bare Co(0001) surface, I atom (bonded to C, and to 2 Co of the surface) of intact adsorbed EtI, θ = 1.19 nm⁻²; r²SCAN+rVV10 (remark: at best metastable, as a reacted form is lower); I–C bond length 2.25 Å; shortest adsorbate–surface I–Co distance 2.61 Å; I-Co bond length to surface (max) 2.62 Å; height above the topmost non-hydrogen atom of the adsorbate-free surface 2.4 Å